First-principles data

We ran r2SCAN-D4//ωB97X-D3(BJ) on gaseous RhMe (name: methylrhodium) (remark: not checked against measurements) and found that its vertical detachment energy (VDE) of the anion is 0.91 eV.
When gaseous SiH2FCl (name: chlorofluorosilane) is calculated with CCSD(T)//ωB97X-D3(BJ) (remark: not checked against measurements; the ion is at best metastable), the vertical detachment energy (VDE) of the anion is 2.22 eV.